Within r2SCAN+rVV10 shifted to the HSE06 gap, GeP2 in #55 is found to have a calculated onset above band gap of 0.21 eV, an onset of direct absorption at 10 per μm of 2.91 eV, a direct absorption at 589 nm of 2.7 per μm and an efficiency of an ideal solar cell 0.5 μm thick by direct absorption of 23.8 %.

Within r2SCAN, Mg3ZrAu4 in P4/mmm is found to have a magnetic moment of 0.00 μB per atom.

Within r2SCAN+rVV10, the copper vanadium oxide CuVO4 in #74 is found to have a bulk modulus of 107 GPa.

Within r2SCAN, La4Pd12Al intermetallic in #229 is found to have a shear modulus of 26.7 GPa, a Young's modulus of 74.5 GPa, a Poisson ratio of 0.40, a density of 9.72 g/cm³, a hydrostatic bulk modulus of 120 GPa and a universal anisotropy index of 0.16.

Within r2SCAN+rVV10 shifted to the HSE06 gap, C26H29NO6 in #1 is found to have a refractive index at 589 nm (at 17° from a) of 1.70, a refractive index at 589 nm (at 27° from c) of 1.71 and a refractive index at 589 nm (at 35° from b) of 1.83.

Within r2SCAN+U+rVV10, the rubidium lead copper chloride RbPbCuCl5 in #15 is found to have a magnetic moment of 0.00 μB per atom.

193Ir Mössbauer spectroscopy of Y2IrPd intermetallic in #225 was studied in r2SCAN, where its isomer shift against Ir metal (Ir) equals 2.03 mm/s and its quadrupole splitting (Ir) equals 0.00 mm/s.

Y8IrIn2 intermetallic in #12 was studied in r2SCAN, where its mean Bader basin volume (Y) equals 22.5 Å³, its mean Bader basin volume (Ir) equals 43.9 Å³ and its mean Bader basin volume (In) equals 44.5 Å³.

Within r2SCAN, ordered YPt2In0.5Al0.5 in #164 is found to have a resistivity times mean free path along worst axis of 18.3 ×10⁻¹⁶ Ω m².

the yttrium tantalum oxide YTa7O19 in #188 was studied in r2SCAN, where its electrons per atom (filled shells, Y 4d) equals 1.0, its band centre from the valence band top (filled shells, Y 4d) equals -2.71 eV, its electrons per atom (filled shells, Ta 5d) equals 2.3, its band centre from the valence band top (filled shells, Ta 5d) equals -3.77 eV, its electrons per atom (filled shells, O 2p) equals 4.9 and its band centre from the valence band top (filled shells, O 2p) equals -2.38 eV.

the strontium tungsten fluoride SrWF5 in #15 was studied in HSE06, where its calculated band gap equals 3.15 eV.

the strontium gold indium germanide Sr2Au3InGe4 in #115 was studied in r2SCAN, where its mean Bader charge (Sr) equals 1.44 e, its mean Bader charge (Au) equals -0.94 e, its mean Bader charge (In) equals 0.38 e and its mean Bader charge (Ge) equals -0.11 e.